Calculated properties

compound, space group, system, method, result, experiment
ordered PtIn1.5Ga0.5, "P-4m2, tetragonal", at 1.5 GPa, PET-OMAD-S (machine-learned potential), volume 20.3 Å³/atom, -
Al2O3, "R-3, rhombohedral", -, rigid-ion Morse (force field), elastic constant C44 95.60 GPa; Poisson's ratio (Hill average) 0.285; longitudinal speed of sound in a polycrystal 10.04 km/s; transverse speed of sound in a polycrystal 5.503 km/s; elastic Debye temperature 890.7 K, "Al2O3 (R-3c): Poisson's ratio 0.24 (cutting tool ceramic); Al2O3 (corundum, R-3c): longitudinal speed of sound 10.845 km/s (polycrystal, 298 K, ultrasonic interferometry); Al2O3 (sapphire, R-3c): Debye temperature 1010 K; Al2O3 (α-corundum structure, R-3c): transverse speed of sound 6.37 km/s (polycrystal, bulk density 3.972 g/cm3)"